Relaxed structures from a DFT study of these cases:
- bulk wurtzite Al0.67Sc0.33N; ordered alloy with zigzag chains of the rarer cation, stress-free
- bulk fcc Pt; stress-free
- bulk rock-salt HfN; stress-free
- a shorted capacitor of wurtzite Al0.67Sc0.33N (0001) on Pt(111) and under Hf-ended HfN(111); 8 cation planes thick, ordered alloy with zigzag chains of the rarer cation, fcc Pt and rock-salt HfN strained to fit the film, abrupt single-domain model

They can include metastable forms, forms that only their symmetry keeps from distorting, and reference structures, such as a clean host or a free molecule. Many lattices were held, and may come from another functional. Learned potentials proposed many of the starting structures, and made any amorphous part.

A periodic stack of film and electrode (16 Al, 12 Hf, 33 N, 20 Pt and 8 Sc atoms), relaxed in r2SCAN+rVV10 with its third lattice vector free:
89
Lattice="5.6364 0 0 -2.8182 4.9051 0 -0.9073 -0.0594 41.0165" pbc="T T T"
Al 2.784 1.613 0.003
Al -0.035 3.172 0.005
N 2.864 1.727 1.895
N 0.045 3.057 1.896
N 2.628 4.845 2.041
Sc -0.926 4.845 2.317
Al 4.645 1.61 2.446
Al 1.827 3.174 2.445
N -1.066 1.716 4.34
N 1.752 3.068 4.339
N -0.838 4.845 4.548
Sc 2.711 4.844 4.796
Al 2.792 1.622 4.899
Al -0.026 3.162 4.899
N 2.871 1.725 6.793
N 0.053 3.058 6.792
N 2.634 4.844 7.012
Sc -0.908 4.844 7.23
Al -0.991 1.622 7.362
Al 1.826 3.16 7.362
N -1.068 1.722 9.253
N 1.75 3.06 9.253
N -0.834 4.843 9.454
Sc -2.921 4.844 9.693
Al 2.791 1.618 9.816
Al -0.028 3.164 9.815
N 2.867 1.718 11.702
N 0.049 3.063 11.702
N -3.001 4.843 11.942
Sc -0.903 4.843 12.168
Al -0.997 1.63 12.275
Al 1.822 3.151 12.275
N -1.083 1.747 14.159
N 1.736 3.034 14.159
N -0.817 4.843 14.418
Sc -2.952 4.843 14.562
Al 2.8 1.637 14.756
Al -0.018 3.143 14.755
N 2.883 1.743 16.666
N 0.065 3.037 16.665
N -3.025 4.843 16.698
Sc -0.948 4.842 16.885
Al -0.967 1.576 17.194
Al 1.85 3.205 17.194
Hf 2.786 1.579 19.413
Hf -0.032 3.201 19.414
Hf -2.862 4.843 19.393
N 0.905 1.57 20.73
N -1.913 3.203 20.731
N 0.911 4.84 20.731
Hf -0.973 1.569 21.926
Hf 1.845 3.206 21.93
Hf -0.976 4.842 21.915
N 2.783 1.566 23.241
N -0.035 3.207 23.241
N -2.85 4.836 23.24
Hf 0.906 1.553 24.589
Hf -1.903 3.2 24.589
Hf 0.903 4.838 24.587
N 1.845 3.198 25.721
N -0.973 1.562 25.815
N -0.974 4.833 25.82
Hf 2.765 1.601 27.076
Hf 0.015 3.197 27.072
Hf -2.878 4.787 27.079
Pt 1.837 3.176 29.207
Pt 3.321 0.581 29.319
Pt 0.52 0.85 29.335
Pt -1.134 3.18 29.318
Pt 3.237 2.316 31.627
Pt 0.43 2.414 31.631
Pt -0.967 4.815 31.625
Pt 1.905 4.814 31.626
Pt -0.967 1.548 33.893
Pt 1.838 1.542 33.874
Pt -2.362 3.986 33.886
Pt 0.449 4.005 33.877
Pt 3.195 0.703 36.083
Pt 0.462 0.778 36.114
Pt 1.891 3.128 36.09
Pt -0.968 3.187 36.166
Pt 1.832 4.797 38.118
Pt 3.333 2.206 38.439
Pt 0.519 2.472 38.441
Pt -1.154 4.769 38.534
N 3.62 1.727 40.462
N 0.802 2.941 40.465
N -1.674 4.787 40.697
Sc 1.817 4.786 40.756

A periodic stack of film and electrode (16 Al, 12 Hf, 33 N, 20 Pt and 8 Sc atoms), relaxed in r2SCAN+rVV10 with its third lattice vector free:
89
Lattice="5.6364 0 0 -2.8182 4.9051 0 1.6892 -0.7214 41.6045" pbc="T T T"
N 2.863 1.707 1.769
N 0.045 3.06 1.77
N 2.645 4.836 2.019
Al 4.642 1.619 2.412
Al 1.823 3.149 2.413
Sc -0.906 4.836 2.368
N 4.556 1.723 4.283
N 1.738 3.045 4.283
N 1.984 -0.068 4.483
Sc 5.52 -0.069 4.822
Al 2.784 1.615 4.922
Al -0.034 3.152 4.922
N 2.859 1.715 6.789
N 0.04 3.055 6.789
N 5.441 -0.068 6.954
Sc 1.892 -0.068 7.337
Al 4.637 1.611 7.41
Al 1.819 3.159 7.41
N 4.562 1.713 9.28
N 1.744 3.06 9.279
N 1.973 -0.066 9.47
Sc 5.519 -0.066 9.846
Al 2.784 1.618 9.905
Al -0.034 3.155 9.905
N 2.862 1.722 11.775
N 0.045 3.053 11.776
N 5.44 -0.065 11.973
Sc 1.903 -0.065 12.317
Al 4.635 1.62 12.41
Al 1.818 3.155 12.412
N 4.56 1.722 14.283
N 1.743 3.056 14.286
N 1.985 -0.064 14.431
Sc 5.537 -0.062 14.811
Al 2.78 1.606 14.907
Al -0.039 3.17 14.906
N 2.844 1.701 16.786
N 0.027 3.073 16.784
N 5.43 -0.061 16.929
Al 4.632 1.608 17.419
Al 1.817 3.173 17.403
Sc 1.882 -0.069 17.455
Pt 5.847 0.06 19.83
Pt 1.625 2.518 19.821
Pt 4.429 2.484 19.799
Pt 3.046 0.047 19.89
Pt 0.214 1.666 22.121
Pt 3.036 1.679 22.136
Pt -1.196 4.124 22.119
Pt 1.64 4.119 22.151
Pt 0.227 3.294 24.345
Pt 1.665 0.866 24.37
Pt 4.466 0.857 24.377
Pt 3.057 3.33 24.367
Pt 3.087 0.001 26.606
Pt 5.922 0.092 26.611
Pt 1.66 2.505 26.61
Pt 4.431 2.507 26.606
Pt 2.971 1.552 28.917
Pt 0.173 1.82 28.925
Pt 1.808 4.134 28.906
Pt -1.158 4.128 29.03
Hf 0.756 0.803 31.161
Hf 3.573 2.522 31.163
Hf 0.685 4.119 31.166
N 4.491 0.851 32.418
N 1.667 2.481 32.415
N -1.145 4.113 32.523
Hf 2.613 0.857 33.665
Hf -0.202 2.47 33.667
Hf 2.599 4.116 33.664
N 0.729 0.848 35.002
N 3.544 2.471 35.002
N 0.738 4.113 35.002
Hf 4.485 0.839 36.313
Hf 1.666 2.483 36.315
Hf -1.145 4.115 36.297
N 2.602 0.828 37.509
N -0.214 2.493 37.503
N 2.615 4.115 37.5
Hf 0.732 0.825 38.84
Hf 3.551 2.493 38.845
Hf 0.716 4.113 38.902
N 6.263 0.991 40.905
N 3.444 2.331 40.904
N 0.867 4.114 41.036
Al 4.479 0.877 41.497
Al 1.661 2.446 41.499
Sc 4.415 4.117 41.471
